DFT results

CaF2-type CoSi<sub>2</sub>, at 12 GPa / r²SCAN / frequency of the lowest Γ-point optical mode (negative values denote imaginary frequencies) 377.5 cm-1
SnWS3Se (P3m1) / rVV10 / heat of formation -0.38 eV/atom